DFT results

compound; case; method; remark; result
surface reaction cyclo[C(CH3)(O)CHCHCHCH](ads) → cyclo[C(CH3)(O)CHCCHCH](ads) + H(ads) on Rh(100); -; RPBE//rev-vdW-DF2; -; energy barrier for the surface reaction from the adsorbed initial state 1.02 eV
the reaction Ir(acac)(CO)2* → Ir(acac)(CO)* + CO* on Ir(111) precovered with 5.6 NH per nm²; 1.61 nm² cell, acac: acetylacetonate; RPBE//rev-vdW-DF2; "the layer has a lower arrangement that the search missed; the search may have missed a lower arrangement of the layer"; "energy barrier for the surface reaction from the adsorbed initial state 0.53 eV; apparent activation energy relative to the gas-phase reactant 0.44 eV; transition-state energy relative to that on the clean surface, both referenced to the gas phase 0.62 eV"